compound, space group, system, method, remark, result
OH-terminated amorphous SiO2 (4.1 OH nm⁻²), -, "reaction O-H* + Hf(NMe2)4 → O-Hf(NMe2)3* + HNMe2 (Hf(NMe2)4 = tetrakis(dimethylamido)hafnium) at a full inhibitor layer of 1,2,4-triazole (bound by triazole + OH* → C2H2N3* + H2O; 3.4 per nm²), 1.45 nm² periodic slab, gas held at 10 Pa", transition-state theory on r²SCAN+rVV10, not checked against measurements; a higher saddle may lie on the way; an unconfirmed saddle; one patch of a glass that a learned potential made; other bonds change too; the slab has a lower form; with estimated vibrations, "log10 of the net rate per site in s⁻¹, ignoring competing reactions (150 °C) -4.5; log10 of the net rate per site in s⁻¹, ignoring competing reactions (250 °C) -4.6; log10 of the net rate per site in s⁻¹, ignoring competing reactions (350 °C) -4.6"
"H-passivated Si(001)-2×1, except at the reaction site, with a single subsurface C atom just below that site", -, "reaction Ge2H6(g) → GeH3* + GeH3* (dissociative adsorption) at the two atoms of one dimer (bare Si and bare Si), lateral cell area of 2.36 nm²", transition-state theory on RPBE//r²SCAN+rVV10, r2SCAN+rVV10 missed its lab check on barriers; a lower path may exist, "log10 of the rate of crossing the barrier in s⁻¹ (from the gas at 1 Torr, per free site, 400 °C) -8.9; log10 of the rate of crossing the barrier in s⁻¹ (from the gas at 1 Torr, per free site, 600 °C) -6.5; log10 of the rate of crossing the barrier in s⁻¹ (from the gas at 1 Torr, per free site, 800 °C) -5.0; log10 of the rate of crossing the barrier in s⁻¹ (from the gas at 1 Torr, per free site, 1000 °C) -3.9"
2H-WS2, P63/mmc, Pb on W's site, G0W0@r²SCAN + r²SCAN+rVV10 relaxation energies, "spin-orbit coupling matters here, and is left out; a lower state may be missing; not converged with the cell's size; not checked against measurements", transition level above valence band (0/-1) 0.32 eV
MoH2Cp2 adsorbed on Si-terminated hexagonal MoSi2(10-11), -, -, rev-vdW-DF2, this method missed its lab check on binding energies, harmonic free energy of adsorption at 10 Pa (200 °C) 0.08 eV; harmonic free energy of adsorption at 10 Pa (300 °C) 0.34 eV; harmonic free energy of adsorption at 10 Pa (400 °C) 0.60 eV
"Mo(110)-(2×1)-O (θ = 1/2, 3-fold hollow sites)", -, "N atom (bonded to 2 C and Sn, and to Mo of the surface; one of 2 alike) of intact adsorbed Sn(NMe2)4, 0.89 nm⁻² coverage", RPBE ΔSCF on r²SCAN+rVV10 geometries, "its lab check passed, but had no case like this", "core-level N 1s binding energy (from the Fermi level, calibrated to one measured line) 398.46 eV"
Cr-doped polar orthorhombic Hf0.5Zr0.5O2 (Pca2₁) with Cr on 18.8% of cation sites and charge-compensating vacancies on 4.69% of O sites, -, "0 GPa, Hf13Zr13Cr6O61 quasirandom supercell, single configuration, single domain, 1-axis on the long axis, 3-axis on the polarization vector as defined from cubic fluorite", r2SCAN, not checked against measurements, elastic constant C11 250 GPa; elastic constant C22 339 GPa; elastic constant C33 316 GPa; elastic constant C23 98 GPa; elastic constant C13 62 GPa; elastic constant C12 104 GPa
the gas-phase dissociation AsHBr⁻ → AsH + Br⁻, -, -, ωB97M-V//ωB97X-D3(BJ), not checked against measurements, dissociation energy at 0 K 0.92 eV
β-Si3N4(0001) surface terminated with 6.0 NH2 and 6.0 NH per nm², -, "band of the rock of CH3 bonded to Si (mixed with the antisymmetric Si-C stretch of CH3 bonded to Si; the 2nd highest in wavenumber of 3 such; 2 modes per cell) at the reacting site after the step N-H* + SiMe3Cl → N-SiMe3* + HCl, A_cell = 1.5 nm²", r²SCAN+rVV10, the product may have lower forms, share of the named motion in the band 62 %
"Ru(0001), with a full layer of H in fcc hollows", -, "C atom (in C11H24N3Zr, which has no bond to the surface; bonded to H, 2 C and Zr; one of 5 alike) of reacted ZrCp(NMe2)3 (turned into C11H24N3Zr (with H from the slab, with no bond to the surface)), coverage 0.99 per nm²", r²SCAN ΔSCF on r²SCAN+rVV10 geometries, "its lab check passed, but had no case like this; other products may be lower; the hole is probably overscreened in this small cell; a charge-transfer final state, so the main line may lie higher", "core-level C 1s binding energy (from the Fermi level, calibrated to one measured line) 285.65 eV"
"clean, dimerized Si0.5Ge0.5(100) with p(2x2) dimer buckling", -, "N atom (in C4H12NSi; bonded to 2 C and Si, and to Si of the surface) of reacted SiMe2(NMe2)2 (split into C4H12NSi (on Ge and Si) and C2H6N (on Si)), 0.82 nm⁻² coverage", r²SCAN on r²SCAN+rVV10 geometries, one random arrangement of the alloy; other products may be lower, "Bader charge of N (ground state) -1.57 e; Bader charge of N (with the core hole, counting its charge) -1.37 e; adsorbate's gain of Bader electrons with the core hole (which overstates the charge transfer) 0.33"
amorphous oxide with a metal composition of In:Ga:Zn = 2:1:2, -, "O atom (bonded to 3 In; 3.28 Å from the defect) at an O vacancy (charge +2; the missing O was bonded to 3 In and 1 Zn; nearest metals In at 2.1 Å, Zn at 2.1 Å, In at 2.3 Å, In at 2.7 Å and In at 3.3 Å)", HSE06 on r²SCAN geometries, such values missed their lab check; a learned potential made the glass, quadrupole coupling C_Q of ¹⁷O 6.35 MHz
gas-phase reaction GaI3 + H2O → GaI2(OH) + HI, -, -, ωB97M-V//PBE0-D3(BJ), not checked against measurements; the saddle lies below the separated products; the barrier from the reactants' complex may be much higher, "activation enthalpy at 298 K (one step, from separated reactants) 55.4 kJ/mol; Gibbs energy of activation at 298 K and 1 bar (one step, from separated reactants) 94 kJ/mol; Gibbs energy of activation at 500 K and 1 bar (one step, from separated reactants) 122 kJ/mol; Gibbs energy of activation at 700 K and 1 bar (one step, from separated reactants) 149 kJ/mol"
a proton bound to O at the 180° domain wall on (010) in polar orthorhombic (Pca21) ZrO2, -, "with the tetragonal pattern reversed and the polar layers in register, which is locally Pbca, charge +1, defect at (0.25, 0.75, 0.25) of the non-polar parent's cell, 3-fold O site, one defect per 54 Å² of wall, wall moving with oxygen crossing the cation plane", r²SCAN on r²SCAN+rVV10 geometries, not checked against measurements, barrier for the same area of wall without the defect 0.688 eV
dissociative electron attachment to gas-phase CuBr2 yielding CuBr⁻ + Br, -, -, PBE0-D3(BJ)//ωB97X-D3(BJ), not checked against measurements; the double hybrid and the other functionals disagree, thermochemical threshold energy at 0 K 0.91 eV
product complex of the gas-phase ligand exchange Nb((CH3)3CN)(N(CH3)2)3 + SiH2Cl2 → Nb((CH3)3CN)(N(CH3)2)2Cl + SiH2ClN(CH3)2, -, S = 0, PW6B95-D3(BJ)//ωB97X-D3(BJ), not checked against measurements, enthalpy at 298 K relative to the separated reactants -143.4 kJ/mol
clean Si(001)-2×1 with a single P atom at the nearest non-bonded equivalent surface site, -, "reaction BH3(g) → BH2* + H* (dissociative adsorption) at the two atoms of one dimer (bare Si and bare Si), lateral cell area of 2.36 nm²", r²SCAN+rVV10, -, zero-point correction to the activation barrier (from the adsorbed state) -0.04 eV; zero-point correction to the transition-state energy (relative to the separated reactants) 0.06 eV; zero-point correction to the adsorption energy before reaction 0.10 eV; zero-point correction to the reaction energy (from the separated reactants to the product) 0.07 eV
amorphous HfO2 with a surface OH density of 6.7 nm⁻², -, "O atom (bonded to C, and to Hf of the surface) of intact adsorbed acetic acid, 0.84 nm⁻² coverage", HSE06 ΔSCF on r²SCAN+rVV10 geometries, "its lab check passed, but had no case like this; one small patch, and a learned potential made the glass", "core-level O 1s binding energy (from the vacuum level of the adsorbate-free surface, calibrated to one measured line) 537.34 eV; core-level O 1s binding-energy shift (relative to the substrate's own line) 2.99 eV"
gas-phase reaction BiH2(NCO) → BiH2 + NCO, -, -, a collision-limit estimate on ωB97M-V//PBE0-D3(BJ), not checked against measurements, log10 of an upper bound on the high-pressure rate constant in s⁻¹ (200 °C) -12.9; log10 of an upper bound on the high-pressure rate constant in s⁻¹ (300 °C) -7.6; log10 of an upper bound on the high-pressure rate constant in s⁻¹ (400 °C) -3.8
cleavage of the Si–N bond by H3PO4 in water for the Si(CH3)3-NHSiH3 cluster model of SiCN, -, "3 extra explicit H2O, [etchant] = 1 M, direct route, no adduct", ωB97M-V/SMD//B3LYP-D4, this method missed its lab check; ωB97M-V's Si-N barriers are far below those from measured etch rates, gas-phase electronic part of the Gibbs energy barrier at 25 °C 7.8 kJ/mol; continuum solvation part of the Gibbs energy barrier at 25 °C -38.6 kJ/mol; zero-point part of the Gibbs energy barrier at 25 °C 18.3 kJ/mol; thermal enthalpy part of the Gibbs energy barrier at 25 °C -2.9 kJ/mol; entropic (-TΔS) part of the Gibbs energy barrier at 25 °C 61.5 kJ/mol
CH2C(O)CHCO(ads) → CH2C(CH)O(ads) + CO(ads) on Rh(111), -, -, rev-vdW-DF2, -, C-C distance in the transition state (breaking bond) 1.83 Å; magnitude of the transition state's imaginary frequency (rigid slab) 445 cm-1; net Bader charge on the adsorbate in the transition state -0.62 e; zero-point correction to the forward barrier -0.07 eV
"aqueous conversion of [Ru(OH)3(H2O)3]⁺ (octahedral, triplet) to [Ru(OH)3(H2O)2]⁺ (trigonal bipyramidal, singlet)", -, liquid water as the balancing species, ωB97M-V/SMD//B3LYP-D4 with 12 explicit outer waters and a learned potential's vibrations, not checked against measurements; unsure by about 10 kJ/mol, standard Gibbs energy change at 25 °C 12.0 kJ/mol
extra hydrogen atom in an interstitial position near the boundary between HfO2/SiO2 and the (001) face of Si0.75Ge0.25 strained to match silicon, -, "0.6 Å into the amorphous SiO2 from interface 4, the lower (001) face of Si0.75Ge0.25 against SiO2, bonded to 2 Si at charge +1, bonded to 1 Si at charge -1", r2SCAN, one site in one model; shallow levels aren't counted; its depth differs with its charge, stable charge with the Fermi level at the VBM of Si0.75Ge0.25 1 e; stable charge with the Fermi level at the CBM of Si0.75Ge0.25 -1 e
diamond cubic elemental silicon, Fd-3m, "boron–nitrogen defect pair (B_Si–N_Si), charge 0, C3v symmetry, atom: the defect's B, with 3 Si as neighbours", r2SCAN, -, "on-site force constant (stiffest axis, with all other atoms held) 16.1 eV/Å²; on-site force constant (middle axis, with all other atoms held) 16.0 eV/Å²; on-site force constant (softest axis, with all other atoms held) 5.48 eV/Å²"
reduced-density amorphous InGaZnO4 (ρ = 5.24 g cm⁻³), -, "In atom (bonded to 5 O; 3.78 Å from the defect) at interstitial H (charge -1; as a hydroxyl; nearest metals Zn at 2.3 Å, Zn at 2.6 Å, In at 2.9 Å, In at 3.0 Å and In at 3.3 Å)", LAK on r²SCAN geometries, "such values missed their lab check, which had only other elements; a learned potential made the glass; metals trap two of the electrons, and in HSE06 such forms are almost never as stable as charge +1", quadrupole coupling C_Q of ¹¹⁵In -345 MHz